DFT results

| Crystal | Space group | Case | Theory | Remark | Result |
|---|---|---|---|---|---|
| Al(CH3)* on Al/Cu-terminated θ-CuAl2(101) | - | cell cross-section 1.41 nm^2 | RPBE//rev-vdW-DF2 | not checked against measurements | average formation energy per adsorbate at a coverage of 10.7 nm⁻², relative to bulk Al and gas-phase CH4 and H2 1.00 eV |
| C-type Y2O3 | - | zinc atom occupying an yttrium lattice site, defect charge +1, spin quantum number 1, Y lattice site coordinated to 6 O, ⟨d⟩ = 2.28 Å, point symmetry approx. C2 | DD-PBE0 on HSE06 geometries | a lower, rearranged state exists | net unpaired spin on all oxygen atoms combined 2.06 electrons; net unpaired spin on all yttrium atoms combined -0.05 electrons; net unpaired spin on all zinc atoms combined -0.01 electrons |
| a-GaZnO (Ga:Zn = 1:1) | - | Zn atom (neighbours O at 1.84, 1.86 and 2.05 Å; nearest metal Zn at 2.67 Å; 2.53 Å from the defect) at an O vacancy (charge +2; the missing O was bonded to 2 Ga and 1 Zn; nearest metals Ga at 2.0 Å, Ga at 2.1 Å, Zn at 2.5 Å, Ga at 3.3 Å and Ga at 3.4 Å) | LAK on r2SCAN geometries | such values missed their lab check; a learned potential made the glass; the sign means little, as η is near 1 | C_Q (e²qQ/h) of ⁶⁷Zn 48.1 MHz; EFG asymmetry parameter η 0.92 |
| a-InGaZnO4 (cooling rate 3 K/ps) | - | In atom (neighbours O at 2.06, 2.08, 2.14, 2.22 and 2.34 Å; nearest metal Ga at 3.03 Å; 4.93 Å from the defect) at an O vacancy holding one H (charge 0; as H on metal; the missing O was bonded to 2 In and 1 Zn; nearest metals In at 1.9 Å, In at 2.1 Å, Zn at 2.1 Å, Ga at 3.3 Å and Zn at 3.4 Å) | LAK on r2SCAN geometries | a learned potential made the glass; it may ionize in a larger cell; this form is never the stable one in HSE06 | Ns↑ − Ns↓ in the atom's PAW sphere 0.005 electrons; p-electron spin moment of the atom within its PAW sphere 0.001 electrons; d-orbital spin population in the atom's PAW sphere 0.000 electrons |
| rutile SnO2(110), hydroxylated with 4.7 terminal OH/nm² and 4.7 bridging OH/nm² | - | reaction O-H* + SnMe4 → O-SnMe3* + CH4 (first ligand exchange), periodic surface cell, 1.29 nm² | r2SCAN+rVV10 | sensitive to the slab's thickness | d(H–C) at the TS (bond formed) 1.30 angstrom; d(Sn–O) at the TS (bond formed) 3.28 angstrom; TS bond length of the O–H bond that is cleaved 1.37 angstrom; TS bond length of the Sn–C bond that is cleaved 2.26 angstrom; lower bound on ν‡ (imaginary mode, absolute value) 937 1/cm |
| a parallel bilayer of CdI2-type ZnI2 in AbC BcA stacking | - | sites lettered from the bottom, anions in capitals | HSE06 on r2SCAN+rVV10 geometries | not checked against measurements | VBM vs. upper vacuum level (at 0.22 of Γ→M) -6.657 eV; VBM weight on layer 1 from the bottom 50 %; VBM weight on layer 2 from the bottom 50 %; CB edge position (M point) vs. top vacuum level -3.879 eV; layer 1 contribution to the CBM (layers counted from the bottom) 50 %; layer 2 contribution to the CBM (layers counted from the bottom) 50 % |
| (100)-oriented TiN with 8.4 × 10¹⁴ oxygen atoms/cm² added to its bare surface | - | recoil ejection of TiO from the surface, TiO (bridging ligands included) given a 13.85 eV kick normal to and out of the surface, 5 Ti-N and 1 O-Ti bonds to the surface, Ti lying 1.80 Å below the top atom, 0.71 nm² lateral cell, 0 K, one MD run | r2SCAN molecular dynamics | - | TiO height at 8.37 fs relative to its initial position 0.53 angstrom; TiO height at 17.6 fs relative to its initial position 1.05 angstrom; TiO height at 28.06 fs relative to its initial position 1.56 angstrom; TiO height at 39.82 fs relative to its initial position 2.05 angstrom; TiO height at 52.42 fs relative to its initial position 2.51 angstrom; TiO height at 67.57 fs relative to its initial position 3.02 angstrom |
| first intermediate in the aqueous cleavage of the Si-N bond of Si(NHSiH3)(NH2)2-NHSiH3 (a cluster model of silicon nitride) by F⁻ with NH4⁺ | - | 3 further explicit waters, etchant at 1 mol/L, its parts already together, associative path; at this point: adduct | B3LYP-D4/C-PCM | - | Si(central)–N(leaving) bond length 1.751 angstrom; silicon–fluorine distance in the new bond 1.884 angstrom; angle θ between the newly formed bond and the bond to the leaving group (LG) 85 degrees |
| isolated H adatom on a 1T-HfSe2 monolayer | - | - | rev-vdW-DF2 | not checked against measurements | adsorption energy referenced to the isolated gas-phase atom (negative if bound) -1.361 eV |
| excess argon atom in a-Ta4N5 | - | in one cell, at the highest saddle of the easiest endless path, with nearby atoms Ta 2.41, N 2.42, N 2.46, N 2.46, Ta 2.47, N 2.49, N 2.60, N 2.65, Ta 2.79, Ta 2.85, Ta 2.88, Ta 3.06 Å away | r2SCAN | a learned potential made the glass; no mode is imaginary here, as the unstable one also moves the host | vibrational frequency ν_min of Ar (lowest of 3 modes, fixed host) 193 1/cm; frequency of the second-lowest of the three argon vibrational modes with the host held fixed 356 1/cm; ω_max of the three Ar vibrational modes in the frozen-host approximation 379 1/cm |
| H-terminated Si(111) (initially one H per surface Si) with 2.6 H atoms per nm² replaced by I | - | recoil ejection of SiI from the surface, whole SiI group kicked along the outward surface normal, 3 Si–Si bonds to the surface, group's Si atom 2.48 Å below the topmost atom, 1.15 nm² cell, 0 K | RPBE on r2SCAN geometries | the same calculation in r2SCAN missed its lab check on differences between elements' cohesive energies | unrelaxed binding energy of SiI (cost of removal as a neutral unit, all atoms fixed) 5.31 eV |
| YAl3N4 | Cm, monoclinic | palladium atom occupying an yttrium lattice site, ordered phase of the alloy | HSE06 | - | maximum stable charge state, q_max 3 e |
| a-InGaO (In:Ga = 1:5) | - | Ga atom (bonded to 6 O; 2.53 Å from the defect) at interstitial H (charge +1; as a hydroxyl; nearest metals Ga at 2.3 Å, In at 2.4 Å, Ga at 2.5 Å, In at 2.7 Å and Ga at 2.8 Å) | r2SCAN | not checked against measurements; a learned potential made the glass; without the cell's charged background, about 0.2 eV higher per unit of positive charge; with the core hole its sign may differ | Ga 1s binding energy shift in the initial-state approximation, relative to the Ga mean in the pristine film -0.24 eV; initial-state Ga 1s core-level shift (CLS) from the same atom's binding energy in the pristine structure 0.44 eV |
| gas-phase proton-transfer reaction BBr3 + HN(CH3)2 → BBr2N(CH3)2 + HBr | - | - | PW6B95-D3(BJ)//ωB97X-D3(BJ) | the same calculation in ωB97M-V missed its lab check on activation energies | H(TS) − H(separated reactants) at 298 K on the singlet (S = 0) surface -21.7 kJ/mol |
| diamond (C) | - | tin-vacancy complex, total spin moment of 1 μB in the +1 charge state and 2 μB in the 0 charge state | HISS | this method missed its lab check | trap level Et − Ev (+1/0) 0.69 eV; donor ionization energy (+1/0) 5.33 eV |
| gas-phase insertion Ni(tmeda)Cl2 + SiCl2 → Ni(SiCl3)(tmeda)Cl | - | tmeda: tetramethylethylenediamine | ωB97X-D3(BJ) | a ground state's spin is unsure | entropy of reaction at 298 K and 1 bar -179.4 J/(mol K); zero-point vibrational energy contribution to the heat of reaction 5.8 kJ/mol |
| amorphous In-Ga-Zn oxide (In:Ga:Zn = 1:2:1) | - | O atom (bonded to 2 In and 1 Ga; 3.37 Å from the defect) at an O vacancy with one H 3.9 Å away (charge -1; as H on metal; the missing O was bonded to 2 Ga and 1 Zn; the metals nearest to the vacant site are Ga at 1.3 Å, Ga at 2.1 Å, In at 2.1 Å, Ga at 3.3 Å and Ga at 3.4 Å) | LAK on r2SCAN geometries | such values missed their lab check; a learned potential made the glass; metals trap two of the electrons, and in HSE06 such forms are almost never as stable as charge +1 | electric quadrupole coupling constant C_Q of the O-17 nucleus 4.66 MHz |
| C-type Sc2O3 | - | chlorine interstitial defect, at the energy minimum of the migration path | PBEsol | a rival form or path lies close; not checked against measurements | minimum principal component of the elastic dipole tensor, charge state +1, Fermi level at the valence band maximum (positive for expansion) 13.1 eV; elastic dipole tensor, middle principal component, q = +1, EF at VBM, positive if the defect expands the lattice 20.6 eV; maximum principal elastic dipole, charge +1, EF − E_VBM = 0 (positive for expansion) 30.2 eV |
| reaction cyclo[C(CH3)N(CH3)SiN(CH3)]* → SiN(C(CH3)(NCH3))(CH3)* on NiSi(010) | - | - | non-spin-polarized r2SCAN+rVV10//rev-vdW-DF2 in VASP | the same calculation in rev-vdW-DF2 missed its lab check; these minima needn't be the lowest | forward Eb with the local minimum just ahead of the TS on the path as initial state 0.197 eV; reverse activation barrier from the local minimum immediately after the transition state 0.073 eV |
| a-InZnO (In:Zn = 2:1) | - | Zn atom (bonded to 4 O; 3.93 Å from the defect) at an O vacancy (charge +2; the missing O was bonded to 3 In; nearest metals In at 1.9 Å, In at 2.2 Å, In at 2.5 Å, In at 3.0 Å and In at 3.2 Å) | r2SCAN | such values missed their lab check; a learned potential made the glass | C_Q (e²qQ/h) of ⁶⁷Zn -12.7 MHz; EFG asymmetry parameter η 0.34 |
| nitrogen interstitial in the subsurface region of NiAl(100) (Al-terminated) | - | 1.5 N atoms/nm², lowest-energy site 2.15–4.3 Å below the surface | r2SCAN+rVV10 on rescaled rev-vdW-DF2 geometries | the same calculation in rev-vdW-DF2 missed its lab check on pure metals; the clean slab may be magnetic | E_abs = E(host + N) − E(host) − [E(NH3, gas) − 3/2 E(H2, gas)] 2.40 eV |
| a-InZnO (In:Zn = 1:2) | - | O atom (bonded to 2 In and 1 Zn; 3.60 Å from the defect) at interstitial H (charge -1; as a hydroxyl; nearest metals Zn at 2.5 Å, In at 2.8 Å, Zn at 2.9 Å, Zn at 3.1 Å and In at 3.1 Å) | r2SCAN | not checked against measurements; a learned potential made the glass; it may ionize in a larger cell; metals trap two of the electrons, and in HSE06 such forms are almost never as stable as charge +1; without the cell's charged background, about 0.2 eV higher per unit of positive charge; with the core hole its sign may differ | O 1s binding energy shift in the initial-state approximation, relative to the O mean in the pristine film 0.10 eV; initial-state O 1s core-level shift (CLS) from the same atom's binding energy in the pristine structure -0.24 eV |
| reaction Hf(cyclo[C(CH2)CHCHCHCH])(CH3O)(MeCp)(CH3)* → Hf(CH3O)(MeCp)(CH3)* + cyclo[C(CH2)CHCHCHCH]* on Hf/N-terminated HfN(100) | - | - | optB88-vdW//rev-vdW-DF2 | this method puts whole depositions too far uphill; an adsorbate's ring lies on the surface, and has nearly left its metal | reaction energy with each species adsorbed separately -0.12 eV |
| gas-phase proton-transfer reaction Ga(CH3)(NH2)2 + NH3 → Ga(NH2)3 + CH4 | - | - | ωB97X-D3(BJ) | - | distance between the newly bonded Ga and N atoms in the first product 1.82 angstrom; Ga-N Mayer BO (bond formed, product 1) 1.15; Hirshfeld charge of Ga in the first product 0.57 e; length of the newly formed H–C bond in the second product 1.10 angstrom; Mayer bond index for the H-C bond formed in the second product 1.00 |